{"compound": "amorphous Si3N4 with 4.3 NH2 and 4.3 NH per nm²", "system": "reaction N-H* + Ge2H6 → N-GeH2(GeH3)* + H2, 1.16 nm² cell", "method": "r2SCAN+rVV10", "remark": "its edge-sharing tetrahedra may be unusually reactive; one patch of a glass that a learned potential made; the slab has a lower form", "newly formed Ge-N bond length in the product [Å]": 1.84}